{"formula": "Ti3AgCu4", "sg": "Pmm2", "case": "v(Cu)^{×} (next to 4 Cu and 8 Ti), 32-atom supercell", "xc": "v2-sregTM", "DOS within ~0.4 eV of EF [states/eV per atom]": 0.840}
{"formula": "CaPt5Sb", "sg": "P-1", "case": "Sn(Sb), substituted fraction x = 1/6", "xc": "PBEsol", "remark": "doubtful: the cells may differ in a second way, such as a distortion that only some of them made, so their differences needn't come from the stated change", "DOS within ~0.4 eV of EF [states/eV per atom]": 0.630}
{"formula": "Pt3Ni5GeSi3", "sg": "Pm", "xc": "LDA", "DOS within ~0.4 eV of EF [states/eV per atom]": 0.248}
{"formula": "Mg6Ag5Sn", "sg": "Immm", "case": "In(Sn), substituted fraction x = 1/4", "xc": "PBEsol", "remark": "doubtful", "DOS within ~0.4 eV of EF [states/eV per atom]": 0.270}
{"formula": "CuAl5", "sg": "P-3m1", "xc": "r²SCAN", "DOS within ~0.4 eV of EF [states/eV per atom]": 0.373}
{"formula": "CaScIn6", "sg": "P4/mmm", "xc": "r²SCAN", "DOS within ~0.4 eV of EF [states/eV per atom]": 0.450}
{"formula": "BaCa3Pd", "sg": "Pm-3m", "case": "Cd(Pd), substituted fraction x = 1/8", "xc": "HSE06", "DOS within ~0.4 eV of EF [states/eV per atom]": 0.767}
{"formula": "GaB2P3", "sg": "P3m1", "case": "Mg(Ga) (site 1 of 2), substituted fraction x = 1/8", "xc": "PBEsol", "DOS within ~0.4 eV of EF [states/eV per atom]": 0.091}
{"formula": "TiRh7", "sg": "Fm-3m", "case": "Zr(Ti), substituted fraction x = 1/4", "xc": "r2SCAN-L", "DOS within ~0.4 eV of EF [states/eV per atom]": 1.024}
{"formula": "LaAu5", "sg": "P6/mmm", "case": "Zn substituting for Au (6-fold site), 3.33% Zn", "xc": "AM05", "DOS within ~0.4 eV of EF [states/eV per atom]": 0.542}
{"formula": "GdPdCd", "sg": "P31m", "case": "Pt(Pd) (next to 6 Cd and 3 Gd), substituted fraction x = 1/9", "xc": "PBEsol", "DOS within ~0.4 eV of EF [states/eV per atom]": 1.004, "spin polarization near EF [%]": -30.70, "total spin magnetic moment of the cell [μ_B]": 64.45, "maximum atom-resolved spin moment [μ_B]": 7.016}
{"formula": "RhSnPb", "sg": "Ima2", "xc": "OFR2", "DOS within ~0.4 eV of EF [states/eV per atom]": 0.491}
{"formula": "AuGa2Se4", "sg": "P-42m", "xc": "HSE06", "DOS within ~0.4 eV of EF [states/eV per atom]": 0.385}
{"formula": "Ti3Si2", "sg": "P4/mbm", "case": "O(i)^{×}, 30-atom supercell", "xc": "r2SCAN+D3(BJ)-ATM", "DOS within ~0.4 eV of EF [states/eV per atom]": 0.566}
{"formula": "ordered In0.5Ga0.5P", "sg": "P4/mmm", "xc": "WC+SOC", "DOS within ~0.4 eV of EF [states/eV per atom]": 0.470}
{"formula": "Ta4CrC4", "sg": "I4/m", "xc": "PBEsol", "DOS within ~0.4 eV of EF [states/eV per atom]": 0.359}